First-principles data

Task: estimate the HSE06 result for Mg4La2PtPd (Amm2).
Answer: density of states N(E) averaged over approximately EF ± 0.2 eV 0.444 states/eV per atom

Q: What does mBEEF give for HfBiTe (R-3m)?
A: The density of states N(E) averaged over approximately EF ± 0.2 eV is 0.437 states/eV per atom.

Task: estimate the PBEsol result for CdZr (No. 129).
Answer: density of states N(E) averaged over approximately EF ± 0.2 eV 0.695 states/eV per atom and average vF 4.042 10⁵ m/s

Task: estimate the PBEsol result for a (110) slab of Al3NiRh2 (No. 123) (4.2 Å film).
Answer: density of states N(E) averaged over approximately EF ± 0.2 eV 0.604 states/eV per atom

Q: What does LDA give for a (100) slab of Ga2InSn (No. 129) (9.8 Å film)?
A: The density of states N(E) averaged over approximately EF ± 0.2 eV is 0.508 states/eV per atom.

Q: What does r2SCAN+SOC give for a (11-20) slab of Au2Sb (No. 194) (8.3 Å film) (remark: doubtful)?
A: The density of states N(E) averaged over approximately EF ± 0.2 eV is 0.470 states/eV per atom.

Q: What does LDA give for a (101) slab of BaGe2Rh2 (No. 139) (3.9 Å film) (remark: doubtful)?
A: The density of states N(E) averaged over approximately EF ± 0.2 eV is 0.624 states/eV per atom.

Task: estimate the r²SCAN result for a (10-10) slab of AlNTi2 MAX phase (10.3 Å film).
Answer: density of states N(E) averaged over approximately EF ± 0.2 eV 0.703 states/eV per atom

Task: estimate the HSE06 result for a (010) slab of In2Mg (No. 8) (6.7 Å film).
Answer: density of states N(E) averaged over approximately EF ± 0.2 eV 0.324 states/eV per atom

Task: estimate the HSE06 result for IrRh8 (No. 139).
Answer: density of states N(E) averaged over approximately EF ± 0.2 eV 0.901 states/eV per atom

Task: estimate the r2SCAN+SOC result for the (10-10) surface of LaPt2Ga (P63/mmc) (15.2 Å film).
Answer: density of states N(E) averaged over approximately EF ± 0.2 eV 0.501 states/eV per atom

Q: What does LDA give for a (100) slab of Cu2Nb (No. 139) (6.8 Å film)?
A: The density of states N(E) averaged over approximately EF ± 0.2 eV is 0.816 states/eV per atom.

Task: estimate the HSE06 result for IrGe2 (Fm-3m).
Answer: density of states N(E) averaged over approximately EF ± 0.2 eV 0.359 states/eV per atom and average vF 8.433 10⁵ m/s

Task: estimate the r2SCAN+SOC result for a (100) slab of LaRuSn3 (No. 107) (4.7 Å film) (remark: doubtful).
Answer: density of states N(E) averaged over approximately EF ± 0.2 eV 0.532 states/eV per atom

Q: What does r²SCAN give for Y2Ga2Se (R-3m)?
A: The density of states N(E) averaged over approximately EF ± 0.2 eV is 0.216 states/eV per atom.

Q: What does PBEsol give for a (110) slab of MnMoV2 (No. 225) (4.2 Å film)?
A: The density of states N(E) averaged over approximately EF ± 0.2 eV is 1.117 states/eV per atom.

Task: estimate the r²SCAN result for a (11-20) film of MgYPt4Al2 (about 9 Å thick (on the ordered crystal's own axes), with Cd for the outermost Mg).
Answer: density of states N(E) averaged over approximately EF ± 0.2 eV 0.430 states/eV per atom

Q: What does HSE06 give for the (10-10) surface of Rh2Pd7 (P-31m) (12.3 Å film)?
A: The density of states N(E) averaged over approximately EF ± 0.2 eV is 1.074 states/eV per atom.

Q: What does HSE06 give for a slab cut parallel to the (001) plane of Au5Pd4 (about 12 Å thick ({100} on the underlying cubic axes), with Ag for the outermost Au)?
A: The density of states N(E) averaged over approximately EF ± 0.2 eV is 0.343 states/eV per atom.

Q: What does vdW-DF-cx give for a (11-20) slab of CoNiPt2 (No. 166) (4.0 Å film)?
A: The density of states N(E) averaged over approximately EF ± 0.2 eV is 1.599 states/eV per atom, the spin polarization near the Fermi level is -72.73 % and the largest on-site spin moment is 2.103 Bohr magnetons.

Q: What does r2SCAN+SOC give for a (010) slab of AuIn4PdSr2 (No. 38) (6.8 Å film)?
A: The density of states N(E) averaged over approximately EF ± 0.2 eV is 0.543 states/eV per atom.

Q: What does r2SCAN+D3(BJ)+SOC give for a (11-20) slab of HfIn2Pd4Zr (No. 187) (11.2 Å film)?
A: The density of states N(E) averaged over approximately EF ± 0.2 eV is 0.669 states/eV per atom.

Q: What does optB88-vdW give for a (110) slab of RuTa4W (No. 123) (6.8 Å film)?
A: The density of states N(E) averaged over approximately EF ± 0.2 eV is 1.150 states/eV per atom.

Task: estimate the PBEsol result for a slab cut parallel to the (001) plane of scandium arsenide (ScAs) (about 14 Å thick, with Y for the outermost Sc).
Answer: density of states N(E) averaged over approximately EF ± 0.2 eV 0.139 states/eV per atom